{"compound": "SiSSe", "space_group": "No. 65", "system": "I at the Se position, 1 of 16 replaced", "method": "TM", "computed maximum bandgap in the neighbourhood of the Fermi energy [eV]": 1.967, "computed gap between the highest occupied and lowest unoccupied levels [eV]": 0.000}
{"compound": "Ga2Al4AsSb5", "space_group": "No. 5", "system": "neutral Sb-on-Al antisite (next to 4 Sb), calculated in a cell of 36 atoms", "method": "r2SCAN+D3(BJ)-ATM", "net spin magnetization integrated over the cell [μB]": 0.000, "largest atomic spin magnetic moment [μB]": 0.000}
{"compound": "Pb5Se2Te3", "space_group": "Immm", "system": "(100) surface, 4.4 Å film", "method": "PBEsol", "remark": "doubtful: the cells may differ in a second way, such as a distortion that only some of them made, so their differences needn't come from the stated change", "electron affinity χ [eV]": 3.57}
{"compound": "(110) Ag2ZnF5 surface", "space_group": "No. 63", "system": "8.0 Å thick layer", "method": "r2SCAN+SOC", "electron affinity χ [eV]": 6.82}
{"compound": "ordered In0.5Ga0.5P0.5As0.5", "space_group": "No. 3", "system": "Pb at the In position (site 1 of 2), 1 of 6 replaced", "method": "PET-OMat-S+D3(BJ) (machine-learned potential)", "ΔE_sub [eV]": 1.21}
{"compound": "LuSc3Nb4Si4", "space_group": "No. 107", "method": "HSE06", "computed bandgap [eV]": 0.00}
{"compound": "Ga2Al4P3Sb3", "space_group": "No. 115", "method": "r²SCAN", "computed maximum bandgap in the neighbourhood of the Fermi energy [eV]": 0.779, "computed gap between the highest occupied and lowest unoccupied levels [eV]": 0.779}
{"compound": "MgCdZnO3", "space_group": "No. 12", "system": "In at the Cd position, 25% In doping", "method": "r²SCAN", "unit-cell parameter a [Å]": 13.99, "unit-cell edge length b [Å]": 3.099, "c lattice constant [Å]": 6.241, "⟨d⟩ from the doped site to its 6 NNs [Å]": 2.239, "volumetric strain based on volume per atom [%]": 1.630}